First-principles data

[r2SCAN] Mg3Pt2Au (No. 123): density of states within about 0.4 eV of the Fermi level = 0.240 states/eV per atom
[vdW-DF] half-Heusler TiRhBi: elastic constant C44 = 24.29 GPa, Poisson's ratio (Hill average) = 0.375, longitudinal speed of sound in a polycrystal = 4.013 km/s, transverse speed of sound in a polycrystal = 1.793 km/s, elastic Debye temperature = 215.7 K
[PBEsol] ZrIr2In (No. 123) (remark: doubtful): mean Fermi velocity = 5.562 10⁵ m/s
[PBEsol] Ba2HfSe4 (No. 139) (remark: without LO-TO splitting): top optical phonon = 243 cm-1
[AM05] Bi2VO5 (No. 36): computed band gap = 0.00 eV
[SevenNet-l3i5 (machine-learned potential)] Ca4CoCuAg2N2 (No. 139): elastic constant C44 = 32.97 GPa, Poisson's ratio (Hill average) = 0.262, longitudinal speed of sound in a polycrystal = 4.850 km/s, transverse speed of sound in a polycrystal = 2.753 km/s, elastic Debye temperature = 340.6 K
[PBEsol] V6Sn2O (P-3m1): energy of formation = -0.56 eV/atom
[HSE06] Mg2Rh4ZnSi (No. 123): density of states within about 0.2 eV of the Fermi level = 0.251 states/eV per atom
[SCAN+rVV10] In3SiCN3 (No. 6), constrained to the Ga3SiCN3 lattice: computed band gap = 2.10 eV
[r2SCAN] CaCdCu4O6 (Pmm2), -1.5% biaxial strain in the (100) plane (remark: without LO-TO splitting): top optical phonon = 618 cm-1
[PBEsol] TiFeCo3Au (No. 160) (remark: doubtful): computed band gap = 0.00 eV
[PBEsol] LaGaOS2 (No. 29): energy of formation = -1.98 eV/atom